First-principles data

* magnesium mercury sulfide MgHg2S3 (P3m1): GGA-PBEsol bulk modulus B 59 GPa